Within rev-vdW-DF2, an ordered monolayer of the amine C4H11N (R-NH2 → RNH2*, R = butyl) on clean anatase TiO<sub>2</sub>(101) surface (3.45 molecules/nm², 2 per cell) (remark: this kind of calculation missed its lab check) is found to have a monolayer height, measured from the uncoated surface's highest atom to the molecules' highest atom with H omitted of 4.1 angstrom.
An ordered monolayer of the phosphonic acid C18H39O3P (R-PO(OH)2 → RPO3* + H2, R = octadecyl) on Cu(100) (clean surface) (4.51 molecules/nm², 2 per cell) was studied in rev-vdW-DF2 (remark: this kind of calculation missed its lab check), where its monolayer height, measured from the uncoated surface's highest atom to the molecules' highest atom with H omitted equals 21.2 angstrom.
Within rev-vdW-DF2, an ordered monolayer of the thiol C10H5F17S (R-SH → RS* + H*, R = 1H,1H,2H,2H-perfluorodecyl, H* on a surface anion) on bare monoclinic HfO2(001) (1.9 molecules per nm², 1 per cell) (remark: this kind of calculation missed its lab check) is found to have a monolayer height, measured from the uncoated surface's highest atom to the molecules' highest atom with H omitted of 8.2 angstrom.
Within rev-vdW-DF2, an ordered monolayer of the silanetriol C11H26O3Si (O-H* + R-Si(OH)3 → O-Si(OH)2R* + H2O, R = undecyl) on hydroxylated α-Al2O3(0001), with 15.3 bridging OH per nm² (3.41 molecules per nm², 2 per cell) (remark: this kind of calculation missed its lab check; the silanes aren't cross-linked) is found to have a monolayer height, measured from the uncoated surface's highest atom to the molecules' highest atom with H omitted of 11.2 angstrom.
Within rev-vdW-DF2, an ordered monolayer of the thiol C12H26S (R-SH → RS* + ½ H2, R = dodecyl) on W(110) (clean surface) (4.72 molecules/nm², 1 per cell) (remark: this kind of calculation missed its lab check) is found to have a monolayer height, measured from the uncoated surface's highest atom to the molecules' highest atom with H omitted of 14.8 angstrom.
An ordered monolayer of the phosphonic acid C6H7O3P (R-PO(OH)2 → RPO3* + H2, R = phenyl) on Mo(110) (clean surface) (4.77 molecules/nm², 2 per cell) was studied in rev-vdW-DF2 (remark: this kind of calculation missed its lab check), where its monolayer height, measured from the uncoated surface's highest atom to the molecules' highest atom with H omitted equals 7.0 angstrom.
An ordered monolayer of the carboxylic acid C12H24O3 (R-COOH → RCOO* + H*, R = 11-hydroxyundecyl, H* on a surface anion) on clean Cu<sub>2</sub>O(111) surface (3.23 molecules/nm², 1 per cell) was studied in rev-vdW-DF2 (remark: this kind of calculation missed its lab check; a non-stoichiometric surface may be more stable; protons moved, so the layer isn't quite the equation's product; includes a rearrangement of the surface), where its monolayer height, measured from the uncoated surface's highest atom to the molecules' highest atom with H omitted equals 10.9 angstrom.